DFT results

hydroxylated rutile SnO2(110) with surface densities of 4.7 terminal and 4.7 bridging OH per nm², C atom (in C4H10Ga; bonded to 2 H, C and Ga; one of 2 alike) of the adsorbed product of the step O-H* + GaEt3 → O-GaEt2* + C2H6, θ = 0.78 nm⁻²
functional: HSE06 ΔSCF on r²SCAN+rVV10 geometries
remark: its lab check passed, but had no case like this; the product may have lower forms
EB(C 1s) (adsorbate-free surface E_vac = 0, calibrated to one experimental line): 288.69 eV

clean Cu(100), C atom (in CO; bonded to O, and to 4 Cu of the surface) of reacted W(CO)6 (split into C5O5W (on Cu) and CO (on Cu)), θ = 0.99 nm⁻²
functional: PBEsol ΔSCF on r²SCAN+rVV10 geometries
remark: its lab check passed, but had no case like this; other products may be lower
C 1s binding energy (referenced to the Fermi level, calibrated to one measured line): 285.58 eV

hydroxylated hexagonal La2O3(0001), with 10.0 OH per nm², C atom (in C9H24HfN3; bonded to 3 H and C; one of 3 alike) of the adsorbed product of the step O-H* + Hf(NEtMe)4 → O-Hf(NEtMe)3* + HNEtMe, coverage 0.83 per nm²
functional: HSE06 ΔSCF on r²SCAN+rVV10 geometries
remark: its lab check passed, but had no case like this; one of several forms of this termination; the surface is metastable, as it has a lower form; the product may have lower forms; a little less sure, as it converged slowly
EB(C 1s) (adsorbate-free surface E_vac = 0, calibrated to one experimental line): 288.89 eV

bare monoclinic ZrO2(-111), C atom (bonded to 2 H, C and Zn) of intact adsorbed ZnEt2, coverage 0.75 per nm²
functional: HSE06 ΔSCF on r²SCAN+rVV10 geometries
remark: its lab check passed, but had no case like this
EB(C 1s) (adsorbate-free surface E_vac = 0, calibrated to one experimental line): 288.72 eV

bare non-crystalline Al2O3, C atom (bonded to H, 2 C and Ru; one of 10 alike) of intact adsorbed RuCp2, θ = 0.90 nm⁻²
functional: HSE06 ΔSCF on r²SCAN+rVV10 geometries
remark: its lab check passed, but had no case like this; one small patch, and a learned potential made the glass; a bond of the surface opens
EB(C 1s) (adsorbate-free surface E_vac = 0, calibrated to one experimental line): 291.98 eV

(2×1)-reconstructed Ge(100) surface with one Ge–OH and one Ge–H per dimer, all Ge–OH on the same side of the row, C atom (in C2H5Zn; bonded to 3 H and C) of reacted ZnEt2 (split into C2H6OZn (with OH from the slab, on O) and C2H5 (on Ge)), θ = 0.78 nm⁻²
functional: HSE06 ΔSCF on r²SCAN+rVV10 geometries
remark: its lab check passed, but had no case like this; other products may be lower
EB(C 1s) (adsorbate-free surface E_vac = 0, calibrated to one experimental line): 289.07 eV

O-covered Ir(111) (0.25 ML, fcc sites, 2×2), C atom (bonded to O and Co; one of 4 alike) of intact adsorbed dicobalt hexacarbonyl tert-butylacetylene, θ = 0.98 nm⁻²
functional: PBEsol ΔSCF on r²SCAN+rVV10 geometries
remark: its lab check passed, but had no case like this; at best metastable, as a reacted form is lower; a charge-transfer final state, so the main line may lie higher
C 1s binding energy (referenced to the Fermi level, calibrated to one measured line): 286.46 eV

TMS-functionalized α-cristobalite SiO2(101) with 2.4 O-TMS and 2.4 OH per nm², C atom (in a molecule with no bond to the surface; bonded to 3 H and O; one of 3 alike) of intact adsorbed SiPh(OMe)3, θ = 0.61 nm⁻²
functional: PBEsol ΔSCF on r²SCAN+rVV10 geometries
remark: its lab check passed, but had no case like this; one of several forms of this termination
EB(C 1s) (adsorbate-free surface E_vac = 0, calibrated to one experimental line): 291.27 eV

clean anatase TiO2(101), C atom (bonded to 3 H and Si; one of 3 alike) of intact adsorbed SiHMe3, θ = 0.86 nm⁻²
functional: PBEsol ΔSCF on r²SCAN+rVV10 geometries
remark: its lab check passed, but had no case like this
EB(C 1s) (adsorbate-free surface E_vac = 0, calibrated to one experimental line): 289.67 eV

bare β-Ga2O3(010), C atom (in C6H18HfN3; bonded to 3 H and N; 2.0 Å above the adsorbate-free surface's top heavy atom; one of 5 alike) of the adsorbed product of the step Hf(NMe2)4 → Hf(NMe2)3* + NMe2*, coverage 0.73 per nm²
functional: PBEsol ΔSCF on r²SCAN+rVV10 geometries
remark: its lab check passed, but had no case like this; the surface is metastable, as it has a lower form; the product may have lower forms
EB(C 1s) (adsorbate-free surface E_vac = 0, calibrated to one experimental line): 291.45 eV

clean Pt(111), C atom (bonded to 3 H and N; one of 4 alike) of intact adsorbed SiMe2(NMe2)2, θ = 0.94 nm⁻²
functional: RPBE ΔSCF on r²SCAN+rVV10 geometries
remark: its lab check passed, but had no case like this
C 1s binding energy (referenced to the Fermi level, calibrated to one measured line): 285.37 eV

amorphous Si3N4 with 4.3 NH2 and 4.3 NH per nm², C atom (in a molecule with no bond to the surface; bonded to 3 H and C) of intact adsorbed EtOH, coverage 0.86 per nm²
functional: PBEsol ΔSCF on r²SCAN+rVV10 geometries
remark: its lab check passed, but had no case like this; one small patch, and a learned potential made the glass; the surface is metastable, as it has a lower form
EB(C 1s) (adsorbate-free surface E_vac = 0, calibrated to one experimental line): 289.25 eV

Si(100)-(2×1), with one OH and one H on each dimer, and every OH on the same side of the row, C atom (in C16H41HfN4; bonded to 2 H, N and C; one of 8 alike) of reacted Hf(NEt2)4 (turned into C16H41HfN4 (with H from the slab, on O)), coverage 0.42 per nm²
functional: HSE06 ΔSCF on r²SCAN+rVV10 geometries
remark: its lab check passed, but had no case like this; the surface is metastable, as it has a lower form; other products may be lower
EB(C 1s) (adsorbate-free surface E_vac = 0, calibrated to one experimental line): 290.01 eV

bare InAs(110), C atom (in C2H6Al; bonded to 3 H and Al; C-Al 1.95 Å) of the adsorbed product of the step AlMe3 → AlMe2* + Me*, coverage 0.64 per nm²
functional: PBEsol ΔSCF on r²SCAN+rVV10 geometries
remark: its lab check passed, but had no case like this; the product may have lower forms
EB(C 1s) (adsorbate-free surface E_vac = 0, calibrated to one experimental line): 288.23 eV

OH/H-terminated GaN(10-10) (one OH on each top-layer Ga, one H on each top-layer N), C atom (in C3H9Si; bonded to 3 H and Si; one of 3 alike) of reacted SiMe3Cl (split into C3H10OSi (with OH from the slab, with no bond to the surface) and Cl (on Ga)), θ = 1.01 nm⁻²
functional: PBEsol ΔSCF on r²SCAN+rVV10 geometries
remark: its lab check passed, but had no case like this; other products may be lower
EB(C 1s) (adsorbate-free surface E_vac = 0, calibrated to one experimental line): 288.79 eV

bare (001) surface of monoclinic HfO2, C atom (bonded to 3 F and C; C-F 1.33 to 1.36 Å, C-C 1.51 Å) of intact adsorbed hexafluoroacetylacetone (enol), θ = 0.95 nm⁻²
functional: PBEsol ΔSCF on r²SCAN+rVV10 geometries
remark: its lab check passed, but had no case like this; the surface is metastable, as it has a lower form; at best metastable, as a reacted form is lower; a bond of the surface opens
EB(C 1s) (adsorbate-free surface E_vac = 0, calibrated to one experimental line): 297.73 eV